Computed values

compound	space group	case	functional	remark	result
Ga7AlAs8	No. 216	substitutional fluorine impurity at the arsenic site (F_As), ordered-alloy host, Wyckoff position 16e, coordinated by 1 Al and 3 Ga (mean bond length 2.45 Å)	r2SCAN with HSE06 band edges	-	E_ZPL (electron capture, initial charge +2) 0.74 eV; Franck-Condon shift d_FC for capture of an electron by a center of charge +2 0.26 eV; classical energy barrier to non-radiative electron capture by the defect in charge state +2 0.22 eV
single In atom adsorbed on the Cl-passivated Si(100)-2×1 surface with one Cl per dimer atom	-	-	transition-state theory on rev-vdW-DF2 with r2SCAN+rVV10's prefactor	the same calculation in r2SCAN+rVV10 missed its lab check on barriers	hopping rate per path in the second easiest direction at 25 °C 1.4e+06 s⁻¹; hopping rate per path in the second easiest direction at 100 °C 2e+07 s⁻¹; hopping rate per path in the second easiest direction at 250 °C 4.3e+08 s⁻¹; hopping rate per path in the second easiest direction at 400 °C 2.4e+09 s⁻¹
W diffusion along the symmetric tilt grain boundary of hcp Ru with boundary plane (10-12) and tilt axis [1-210]	-	-	GGA-PBEsol	the same calculation in r2SCAN missed its lab check	ΔE for moving the solute from its most stable bulk Ru site to the segregation site (negative = downhill) -0.25 eV
pristine bixbyite-type In2O3(111)	-	Si atom (bonded to 2 N and 2 C) of intact adsorbed SiMe2(NMe2)2, θ = 0.56 nm⁻²	PBEsol ΔSCF on r2SCAN+rVV10 geometries	its lab check passed, but had no case like this	Si 2p3/2 core ionization energy (relative to the vacuum level of the surface with no adsorbate, calibrated using one experimental peak) 106.98 eV